Computed values

| Compound | Symmetry | Theory | net magnetic moment μ [μB/atom] |
|---|---|---|---|
| CaTi(BO₃)₂ | P3̄1c | r²SCAN | 0.0 |